DFT results

At the PET-OMat-S (machine-learned potential) level, CsRbMgFeH6 (P3m1) shows an elastic tensor component C44 of 4.28 GPa, an isotropic Poisson ratio (VRH) of 0.276, a longitudinal sound velocity v_l (polycrystalline) of 3.360 km s⁻¹, a transverse sound velocity v_t of the polycrystalline aggregate of 1.869 km s⁻¹ and an elastic Debye temperature θ_D of 244.3 K.
At the BEEF-vdW level, MnFePt2Ni4 (Pmm2) (biaxially strained by +1.6% in the (001) plane) shows a DOS within ~0.2 eV of E_F of 0.740 states/eV per atom, a DOS spin polarization near E_F of -34.52 % and a maximum local spin moment of 3.469 Bohr magnetons.